Calculated properties

[the RPA on formation and cohesion (on r²SCAN's orbitals)] YHf3N4 (yttrium hafnium nitride) in P63/mmc: formation energy by the RPA = -1.81 eV per atom, cohesive energy by the RPA = 7.11 eV per atom
[r²SCAN] V6NiGa in Pm-3: largest atomic moment = 0.32 μB, magnetisation = 0.32 T, size of the spin polarisation at Fermi level = 40 %, lead of parallel spins over the best other order = 13 meV per magnetic atom